First-principles data

* MgY2Te4 [C2/m], (010) surface, 6.4 Å film: SCAN+rVV10 calculated band gap 1.62 eV
* orthorhombic Nb-Fe compound Nb8Fe(001) [Fmmm], 6.8 Å film: HSE06 work function 4.68 eV
* Ca5SbP2 [I4/mcm], neutral Sb-on-Ca antisite (3-fold site), 32-atom cell: vdW-DF3-opt2 density of states within about 0.4 eV of the Fermi level 0.278 states/eV per atom
* monoclinic Nb-W-Mo compound Nb2WMo6(100) [C2/m], 18.2 Å film: HSE06 work function 3.85 eV
* tetragonal Co-Pt compound Co2Pt [I4/mmm], neutral platinum-on-cobalt antisite defect, 27-atom cell: r2SCAN density of states within about 0.4 eV of the Fermi level 0.821 states/eV per atom, spin polarisation near the Fermi level -62.55 %, net spin moment of the cell 35.41 μB, largest spin moment on one atom 1.975 μB
* ZrMnGe (zirconium manganese germanide), (001)-cut slab, about 14 Å thick (on the ordered crystal's own axes): HSEsol calculated band gap 0.00 eV
* AgHg2AlTe4 [I-42m], Ga substituting for Hg, 1 in 8: sX-LDA (remark: doubtful) net spin moment of the cell 1 μB
* As1 Cl1 Se1, neutral arsenic-on-selenium antisite defect in a sheet, 36-atom cell: r2SCAN largest spin moment on one atom 0.054 μB